DFT results

Formula & Symmetry & Case & Method & Remark & Result \\
\hline
amorphous HfO₂ film on amorphous Al₂O₃ & - & O atom (bonded to 1 Al at 1.80 Å and 3 Hf at 2.21 to 2.33 Å; 2.6 Å from the defect's centre; 1.5 Å into the amorphous HfO2 from the interface) at interstitial H (charge -1; 0.1 Å into the amorphous HfO2 from the interface) in a stack & DFT-HSE06 & one small model of the interface; includes a wider rearrangement of the stack & ground-state intrinsic atomic orbital charge q_IAO of O -0.84 e \\
zircon-type ZrSiO₄ & - & H–La complex (Hᵢ–La_Zr), charge +2, spin 1, about C1 symmetry, nucleus: O with 1 Si at 1.64 Å and 1 Zr at 2.09 Å, 6.8 Å from the atom with the most spin & DFT-HSE06 & the defect's images may have set the spin's place & isotropic hyperfine parameter a for ¹⁷O -33.0 MHz; electron–nuclear dipolar coupling constant T for ¹⁷O (A∥ = A_iso + 2T) -42.3 MHz; ¹⁷O quadrupole coupling constant -8.36 MHz; EFG asymmetry parameter η 0.85; spin-up minus spin-down electron count in the atom's Voronoi cell 0.517 electrons; local s-channel spin population (PAW-sphere projection) 0.012 electrons \\
N replacing O in the TiN(001)/m-HfO₂(010)/TiN(001) stack with 7.5 additional O per square nanometre & - & 4.5 Å from the electrode's outer plane at interface 1, in the monoclinic HfO2, at a site bonded to 3 Hf, 9.4×10¹³ per cm² & DFT-HSE06 & one site in one model & charge state of the defect when the electrode sets the Fermi level -1 e; electron transfer to the electrode from the defect (QTAIM/Bader), number of electrons -0.37; distance from the N atom to its nearest bonded neighbour, Hf 2.020 Å; Bader charge of the N atom -1.73 e \\
cubic diamond (C) & - & Li at a substitutional site (LiC), charge 0, spin 3/2, about C3v symmetry, nucleus: C with 3 C at 1.48 Å and 1 Li at 1.74 Å, with the most spin & DFT-HSE06 & - & smallest-magnitude principal value of the ¹³C hyperfine tensor 7.83 MHz; principal ¹³C hyperfine coupling constant of intermediate magnitude 7.83 MHz; principal ¹³C hyperfine coupling constant of largest magnitude 74.4 MHz; core contribution to A_iso(¹³C) -26.0 MHz \\
Ni-Al compound NiAl & Pm3̄m & ruthenium atoms randomly occupying nickel lattice sites, 6.1 per 100 lattice sites, or 12% of the Ni sites, atoms at rest, averaged over directions & r2SCAN + Kubo-Greenwood on PBEsol geometries & - & ρ_res 29.0 micro-ohm cm; ratio of residual resistivity ρ0 to defect content 4.7 μΩ cm per % of sites \\
the reaction SiH4* → SiH3* + H* on Si-terminated Mo3Si(110) precovered with 3.7 PF3 per nm² & - & 1.35 nm² cell & RPBE//rev-vdW-DF2 & not checked against measurements; the layer rearranges into a higher form than its reference, and a lower one may exist & reaction energy with each species adsorbed separately 0.14 eV \\
molybdenum carbide (Mo₂C) & Pbcn & B bound to the Mo vacancy, B next to 1 C and 4 Mo & DFT-r2SCAN & - & energy quantum of the softest of the three localised boron vibrations with the host held fixed 41 meV; B vibrational energy ħω (middle of three modes, frozen host lattice) 78 meV; highest B vibrational frequency ħω in the rigid-lattice approximation 80 meV \\
CNH adsorbed on Si-terminated IrSi(011) (axes b < a < c) precovered with 15.3 Si per nm² & - & 1.57 nm² cell & r2SCAN+rVV10//rev-vdW-DF2 & the same calculation in rev-vdW-DF2 missed its lab check on clean surfaces; the surface itself rearranges; an adsorbed state may be short-lived; the layer is metastable & E_form (ref. CH₄(g), NH₃(g), H₂(g)) 1.88 eV; change in adsorbate binding energy from the clean surface (positive = weakened, negative = strengthened) 0.00 eV \\
single-layer GaSe capped with an antiparallel MgBr₂ monolayer in the AbbA CbA arrangement & - & sites lettered from the bottom, anions in capitals, strained to a common lattice & HSE06 on r2SCAN+rVV10 geometries & not checked against measurements & VBM relative to the vacuum level above (at 0.21 of the way from Γ to K) -6.160 eV; fraction of the VBM state localized on layer 1 from the bottom 97 %; fraction of the VBM state localized on layer 2 from the bottom 3 %; zone-center conduction-band minimum (CBM) measured from the upper-surface vacuum level -3.377 eV; fraction of the CBM state localized on layer 1 from the bottom 98 %; fraction of the CBM state localized on layer 2 from the bottom 2 % \\
α-quartz SiO₂ & P3₂21 & P–C complex (PSi–CO), net spin 1 μB at charge +2 and 2 μB at charge +1, in a metastable form at charge +1 & DFT-HSE06 & one charge is never the lowest (negative U); it has rearranged away from the named sites; a lower electronic state was found; the pair isn't bound at some charges; such values missed their lab check & E(q = +2, Req of q = +1) − E(q = +2, Req of q = +2) 2.01 eV; E(q = +1, Req of q = +2) − E(q = +1, Req of q = +1) 2.92 eV \\
CoSi2 & Fm-3m & added Ga atom, having taken the site of one Co, which it pushed off & PBEsol + defect scattering theory & not checked against measurements; less reliable, as a host atom has left its site; probably only metastable against splitting into two defects & residual resistivity increase per at.% of defects, dilute limit 14.7 μΩ cm per at.% \\
monoclinic P21/c phase of ZrO₂ with 12.5% of its cations replaced by Al, one adjacent cation plane after another along the c axis of the polar phase, and 3.12% of its O atoms removed for charge neutrality & - & stress-free, Zr28Al4O62 cell & DFT-r2SCAN & not checked against measurements; the monoclinic phase is strongly distorted & ⟨ε∞⟩ 4.58 \\
amorphous multicomponent oxide with In, Ga and Zn cations in a mole ratio of 2:1:3 & - & Zn atom (neighbours O at 1.92, 1.96 and 2.08 Å; nearest metal Zn at 2.64 Å; 1.59 Å from the defect) with the most spin in its sphere at an O vacancy with one H 3.5 Å away (charge 0; as H on metal; the missing O was bonded to 1 Ga and 3 Zn; the metals nearest to the vacant site are Zn at 1.6 Å, Zn at 2.0 Å, Zn at 2.0 Å, Zn at 2.2 Å and Zn at 3.2 Å) & HSE06 on r2SCAN geometries & not checked against measurements; a learned potential made the glass; the isotropic part lacks core polarization; this form is never the stable one in HSE06 & A_iso(⁶⁷Zn) 323 MHz; zinc-67 principal hyperfine parameter A of smallest magnitude 312 MHz; principal ⁶⁷Zn HFCC (middle in magnitude) 313 MHz; largest-magnitude principal value of the ⁶⁷Zn hyperfine tensor 344 MHz \\
titanium silicide (TiSi₂) & Fddd & free-standing (111) nanofilm (thickness 0.87 nm), with a the shortest axis and c the longest, 14 atomic layers, both faces Si-terminated and cut 0.28 Å above the next Si layer, with 4.4 O atoms/nm² adsorbed in an ordered layer on the top face, 300 K, current along [10-1] & DFT-r2SCAN & not checked against measurements; partly reconstructed from the ideal cut; for the clean film: partly reconstructed from the ideal cut & ballistic conductance relative to the clean film along the same crystal direction 0.870 \\
the reaction NiCpN* → Ni(Cp)* + N* on Al-terminated Ni2Al3(10-11) & - & - & harmonic transition-state theory on r2SCAN+rVV10//rev-vdW-DF2 & the same calculation in rev-vdW-DF2 missed its lab check on barriers & log10 k_fwd (s⁻¹) at 200 °C 7.8; log10 k_fwd (s⁻¹) at 300 °C 8.7; log10 k_fwd (s⁻¹) at 400 °C 9.3; common logarithm of the rate constant of the back reaction in s⁻¹ per site, at 300 °C and unit coverages -9.3 \\
O vacancy in the interfacial region of orthorhombic HfO₂(100) on amorphous SiO₂ & - & 5.7 Å into the amorphous SiO2 from interface 1, at a site bonded to 2 Si & TASK & one site in one model; a metastable level in HSE06; includes a wider rearrangement of the stack; the same calculation in HSE06 missed its lab check & (+2/+1) charge transition level above the VBM of orthorhombic HfO₂ 2.47 eV; (+1/0) charge transition level above the VBM of orthorhombic HfO₂ 1.87 eV \\
fluorinated wurtzite ZnO(101̄0) with 11.9 F per nm² & - & surface Zn atom (bonded to 2 O and F, and to I of the adsorbate; 1.1 Å below the adsorbate-free surface's top heavy atom) beside reacted SiH2I2 (split into FH2ISi (with F from the slab, with no bond to the surface) and I (on Zn)), coverage 0.75 per nm² & r2SCAN ΔSCF on r2SCAN+rVV10 geometries & its lab check passed, but had no case like this; the surface is metastable, as it has a lower form; its calibration, in a metal, may not carry over; other products may be lower & binding energy Eb of the zinc 2p3/2 level with respect to the vacuum level of the surface without adsorbates (calibrated to one measured line) 1028.15 eV \\
reaction AlH3(N(CH3)3)* → AlH3* + N(CH3)3* on Ir(111) precovered with 1.9 hfac per nm² & - & 1.61 nm² cell, hfac: hexafluoroacetylacetonate & optB88-vdW//rev-vdW-DF2 & the same calculation in rev-vdW-DF2 missed its lab check on clean surfaces' barriers; the barrier may be too high, as the path starts above the reactants' lowest state; only an estimate, as no saddle converged; further bonds break past the saddle & Ea,app (from the gas-phase reactant) -2.54 eV \\
defect complex of Fe_Ga and H near the interface of amorphous SiO₂ on amorphous InGaZnO₄ & - & 2.6 Å into the amorphous InGaZnO4 from interface 1 & DFT-HSE06 & one site in one model & total spin magnetic moment (q = +3) 3 μ_B; largest local magnetic moment by Hirshfeld analysis, on Fe, charge state +3 2.49 μ_B \\
bare β-Si3N4(0001) & - & surface N atom (bonded to 2 Si, and to Si of the adsorbate; 0.2 Å below the adsorbate-free surface's top heavy atom) beside reacted SiF4 (split into F3Si (on N and Si) and F (on Si)), coverage 0.67 per nm² & r2SCAN on r2SCAN+rVV10 geometries & the surface is metastable, as it has a lower form; other products may be lower & Bader charge on N in the ground state -2.30 e; final-state Bader charge of N, including the core-hole charge -1.71 e \\
amorphous HfO2 with 6.7 F per nm² & - & surface Hf atom (bonded to 3 O and 3 F, and to As of the adsorbate; 2.7 Å below the adsorbate-free surface's top heavy atom) beside intact adsorbed AsH3, coverage 0.84 per nm² & r2SCAN+rVV10 & one small patch, and a learned potential made the glass; the surface is metastable, as it has a lower form; a bond of the surface opens & minimum Hf–O bond length 1.95 Å; maximum Hf–O bond length 2.03 Å; minimum Hf–F bond length 2.21 Å; maximum Hf–F bond length 2.26 Å; surface–adsorbate Hf–As bond length 2.92 Å \\
SiH₃OCH(CH₃)₂* fragmentation step giving CH₃CH(CH₃)O* + SiH₃* on a Ti₅Si₃(0001) slab with an Si/Ti mixed termination & - & - & RPBE//rev-vdW-DF2 & not checked against measurements; the program warned about an electronic state & reaction energy with each species adsorbed separately -0.91 eV \\
amorphous Ga-Zn oxide (Ga:Zn = 1:1) & - & O vacancy holding one H (charge 0; as H on metal; the missing O was bonded to 3 Ga; nearest metals Ga at 1.6 Å, Ga at 2.0 Å, Ga at 2.1 Å, Zn at 3.2 Å and Zn at 3.3 Å) & DFT-r2SCAN & not checked against measurements; a learned potential made the glass; it may ionize in a larger cell; this form is never the stable one in HSE06 & overall ESR hyperfine broadening from In, Ga and H nuclei (standard deviation σ) 78.5 mT; second-moment width √M2 of the full In, Ga and H ESR hyperfine envelope omitting the nucleus with the largest share of M2 41.7 mT; participation ratio (PR) of the spin density as a fraction of a roughly 160-atom cell 0.052 \\
antipolar orthorhombic (Pbca) HfO2 with Ag on 6.25% of the cation sites and compensating vacancies on 4.69% of the O sites & - & stress-free, one quasi-random Hf30Ag2O61 cell & r2SCAN+rVV10 & not checked against measurements & calculated bandgap (counting any defect levels) 2.88 eV \\
N2O adsorbed on Ru(0001) precovered with 9.8 CO per nm² & - & 1.02 nm² cell & RPBE//rev-vdW-DF2 & the same calculation in rev-vdW-DF2 missed its lab check on clean surfaces; an adsorbed state may be short-lived & change in adsorbate binding energy from the clean surface (positive = weakened, negative = strengthened) 0.32 eV \\
homogeneous gas-phase protolytic reaction between B(CH₃)₃ and PH₃ producing CH₃B(CH₃)PH₂ and CH₄ & - & - & transition-state theory with Eckart tunneling on PW6B95-D3(BJ)//ωB97X-D3(BJ) & the same calculation in ωB97M-V missed its lab check on rates & base-10 logarithm of the limiting high-pressure rate constant k∞ in cm³ molecule⁻¹ s⁻¹ at 100 °C -29.9; base-10 logarithm of the limiting high-pressure rate constant k∞ in cm³ molecule⁻¹ s⁻¹ at 200 °C -26.6; base-10 logarithm of the limiting high-pressure rate constant k∞ in cm³ molecule⁻¹ s⁻¹ at 300 °C -24.3; base-10 logarithm of the limiting high-pressure rate constant k∞ in cm³ molecule⁻¹ s⁻¹ at 400 °C -22.6 \\
c-BN & - & Si–Mg complex (SiB–MgB), charge +1, spin 1/2, about Cs symmetry, nucleus: Mg with 4 N at 1.82 to 1.85 Å, part of the defect, 1.84 Å from the atom with the most spin & r2SCAN on HSE06 geometries & - & ²⁵Mg quadrupolar coupling constant CQ 9.32 MHz; spin-up minus spin-down electron count in the atom's Voronoi cell 0.024 electrons \\
Ag & Fm-3m & Ga migration by the vacancy mechanism, path: the lowest for long-range travel, on Ag's site, paired with a vacancy of Ag & DFT-PBEsol & this method missed its lab check & lowest eigenvalue of the saddle-point elastic dipole tensor relative to the orientation-averaged ground state (positive for lattice expansion) -0.4 eV; ΔP2 (ΔP1 ≤ ΔP2 ≤ ΔP3), principal values of the saddle-point elastic dipole minus the orientation-averaged ground-state dipole, positive = expansive 0.5 eV; largest eigenvalue of ΔPij = Pij(saddle) − ⟨Pij(ground state)⟩ averaged over orientations (positive for lattice expansion) 5.0 eV \\
MgO:Cd (rock salt, 1 Cd_Mg in 16 f.u.) & - & stress-free, space group Im-3m & r2SCAN+rVV10 & not checked against measurements & effective coordination number (ECoN) of Cd 6; Δr_max(Cd) from the ideal site 0.00 Å; Δr_max(O) from the ideal site 0.11 Å \\
wurtzite GaN with Zn on 16.7% of the cation sites and Ti on 16.7% of the cation sites & - & (0001) film at -2% biaxial strain, one quasi-random Ga32Zn8Ti8N48 cell, uniform polarization reversal through the layered hexagonal structure & DFT-PBEsol & not checked against measurements & ΔEsw (switching barrier) 489.3 meV per formula unit; energy of the polarization-reversed state with respect to the starting state, for a fixed dopant arrangement -0.2 meV per formula unit; ½ΔP on switching, c-axis component 138.6 μC/cm2 \\
AlCpI2 adsorbed on Al/Cu-terminated θ-CuAl2(101) & - & - & detailed balance with unit sticking on r2SCAN+rVV10//rev-vdW-DF2 & the same calculation in rev-vdW-DF2 missed its lab check on binding energies & log₁₀ of the desorption rate coefficient in s⁻¹ at 200 °C -4.5; log₁₀ of the desorption rate coefficient in s⁻¹ at 300 °C -0.7; log₁₀ of the desorption rate coefficient in s⁻¹ at 400 °C 1.9 \\
gaseous IrCp(CO)(thf)⁺ & - & doublet, cation of: carbonyl(cyclopentadienyl)(tetrahydrofuran)iridium & ωB97X-D3(BJ) & - & carbonyl ligand Hirshfeld spin population 0.10; Hirshfeld spin population on the tetrahydrofuran ligand 0.06 \\